Simulation summary

According to hybrid DFT (HSE06), Cs₃Ga₃As₄O₁₂ (space group P4̄3m, #215) has a calculated VBM–CBM gap of 4.50 eV.

According to DFT (PBE), Y₂PtAu (space group Fm3̄m, #225) has an E_f of -1.03 eV per atom.

According to r2SCAN+D4, zinc imide (space group P2₁3, #198) has an E_f of -0.25 eV per atom.

At the DFT (r2SCAN) level, Mg₃SbN (space group Pm3̄m, #221) (remark: without LO-TO splitting) shows a highest optical phonon frequency at Γ of 452 cm^-1.

According to DFT (r2SCAN), Os2GaP (space group P21) (no spin) has an average volume per atom of 14.2 Å³ per atom.

According to r2SCAN+rVV10, Rb2Cr3Se4 (space group Cm) has an average volume per atom of 27.4 Å³ per atom.

At the DFT (PBEsol) level, NaY(CN2)2 (space group R-3m) shows an average volume per atom of 14.2 Å³ per atom.

At the r2SCAN, of the electrons alone, at long wavelengths level, InBr (space group Cmcm) shows a RI of 2.615 and a birefringence of 0.276.